Calculated properties

## Ta5Nb4Ru in P4/mmm, (110)-oriented surface, 9.1 Å thick
r2SCAN+SOC results
remark: doubtful: it includes the strain energy of another functional's geometry
surface energy: 2.46 J/m2